First-principles data

1. interstitial O at the coincidence interface of tetragonal MoSi2(110) with N-terminated wurtzite AlN(000-1), area per solute 0.71 nm², supercell with 4:9 surface cells, rotation angle 0.1°, in-plane strains in AlN of -2.8% and -3.1%: DFT (r2SCAN) (remark: not checked against measurements; an idealized interface, with no sites tried inside the AlN) E_seg at the most stable site, relative to a bulk MoSi2 interstitial site (negative = bound) -4.64 eV
2. amorphous mixed oxide of indium, gallium and zinc in the atomic proportions 1:3:2, Ga atom (neighbours O at 1.84, 1.85, 1.87 and 1.88 Å; nearest metal In at 3.00 Å; 2.71 Å from the defect) at interstitial H (charge 0; as H on metal; nearest metals In at 2.2 Å, Ga at 2.7 Å, Ga at 2.9 Å, Zn at 3.0 Å and Zn at 3.0 Å): LAK on r²SCAN geometries (remark: a learned potential made the glass; the isotropic part lacks core polarization; this form is never the stable one in HSE06) isotropic hyperfine parameter for ⁶⁹Ga -22.6 MHz, ⁶⁹Ga principal hyperfine coupling (smallest in magnitude) -21.8 MHz, ⁶⁹Ga hyperfine principal value (intermediate in magnitude) -22.4 MHz, gallium-69 principal hyperfine parameter A of largest magnitude -23.6 MHz
3. Si0.5Ge0.5(100)-(2×1) with one F per dimer atom, etch step (*Ge)2(*SiF)GeF → the surface without it + GeF2(g) (GeF2 leaving, with its neighbour's F), surface unit cell of 1.22 nm²: RPBE//r²SCAN+rVV10 (remark: not checked against measurements; for the first to leave a perfect terrace; one random arrangement of the alloy) reaction energy excluding product desorption 3.01 eV
4. the aqueous cleavage of the Si-O bond of Si(OH)2F-OH by H3PO4, 3 further explicit waters, etchant at 1 mol/L, associative path: r²SCAN-D4/SMD//B3LYP-D4 (remark: this method missed its lab check) Gibbs free energy of activation ΔG‡ at 25 °C for the greatest climb from the reactants or any previously reached minimum 37.5 kJ/mol, log₁₀(k_TST/s⁻¹) per bond (25 °C, [etchant] = 1 M) 6.2
5. amorphous In-Ga-Zn oxide (In:Ga:Zn = 2:2:1), O atom (bonded to 1 In, 1 Ga and 1 Zn; 3.72 Å from the defect) at interstitial H (charge -1; as a hydroxyl; nearest metals Zn at 2.6 Å, In at 2.7 Å, In at 2.8 Å, In at 3.0 Å and Ga at 3.2 Å): HSE06 on r²SCAN geometries (remark: such values missed their lab check; a learned potential made the glass; metals trap two of the electrons, and in HSE06 such forms are almost never as stable as charge +1; includes a lasting rearrangement of the glass; the sign means little, as η is near 1) ¹⁷O quadrupole coupling C_Q (eQV_zz/h) 5.53 MHz
6. amorphous In-Zn oxide (In:Zn = 1:3), O atom (bonded to 2 In and 2 Zn; 3.19 Å from the defect) at an O vacancy holding one H (charge +1; as H on metal; the missing O was bonded to 2 In and 1 Zn; nearest metals Zn at 1.8 Å, In at 2.1 Å, Zn at 2.7 Å, In at 2.7 Å and Zn at 2.9 Å): DFT (r2SCAN) (remark: not checked against measurements; a learned potential made the glass; includes a lasting rearrangement of the glass; without the cell's charged background, about 0.2 eV higher per unit of positive charge; with the core hole its sign may differ) O 1s binding energy shift in the initial-state approximation, relative to the O mean in the pristine film 0.38 eV, initial-state contribution to the O 1s binding energy shift, referenced to the same atom with no defect present 0.26 eV
7. Hf0.5Zr0.5O2:Ce (12.5 cat%) in the monoclinic P21/c phase, polar-phase (111) in-plane lattice, ε_∥ = +2%, this phase in its lowest-energy epitaxial orientation, single quasirandom Hf14Zr14Ce4O64 supercell: r²SCAN+rVV10 effective coordination of O atoms 3.3, mean bond length around O 2.147 Å
8. Si–N bond cleavage by aqueous NH2O⁻ in the silicon nitride cluster model Si(NH2)3-NH2, plus 3 explicit H2O, etchant conc. 1 M, proceeding associatively: DLPNO-CCSD(T)/CBS//B3LYP-D4 plus ωB97M-V/SMD solvation (remark: this method missed its lab check; ωB97M-V's Si-N barriers are far below those from measured etch rates) Gibbs free energy of activation ΔG‡ at 25 °C for the greatest climb from the reactants or any previously reached minimum 55.5 kJ/mol, log₁₀(k_TST/s⁻¹) per bond (25 °C, [etchant] = 1 M) 3.1